First-principles data

| formula | space group | system | method | remark | γ_surf [J m-2] |
|---|---|---|---|---|---|
| tetragonal TaNbW₃ | I4mm | (110) slab, 6.8 Å thick film | GGA-PBEsol | doubtful: it includes the strain energy of another functional's geometry | 3.34 |